[HSE] tetragonal Al4NPAs2 (space group P-42m, No. 111), -2% biaxial strain parallel to (001): calculated E_gap = 0.39 eV